crystal & symmetry & case & functional & remark & result \\
\hline
Mg$_{2}$CdZnO$_{4}$ & P4/mmm & copper-for-magnesium substitution (Cu$_\text{Mg}$), on 1 of 8 sublattice sites & PET-OMat-S (machine-learned potential) & - & energy of substitution 4.78 eV \\
In4GaAs5 & R3m & (11-20) surface, 6.4 Å film & r2SCAN & doubtful: it includes the strain energy of another functional's geometry & surface energy per unit area 0.61 J m⁻² \\